{"compound": "Aurivillius-phase SrBi₂Ta₂O₉", "space_group": "Cmc2₁", "system": "substitutional phosphorus on the bismuth site", "method": "DD-RSH-CAM", "minimum P–O interatomic distance in charge state +2 [angstrom]": 1.52, "off-center distance of the P dopant, charge state +2 [angstrom]": 0.70, "minimum P–O interatomic distance in charge state 0 [angstrom]": 1.48, "off-center distance of the P dopant, charge state 0 [angstrom]": 0.71}